AuCu2Sn4 (space group R-3m), (10-11) surface, 11.2 Å film by PBEsol → near-Fermi-level density of states (DOS, window half-width ≈ 0.2 eV) 0.445 states/eV per atom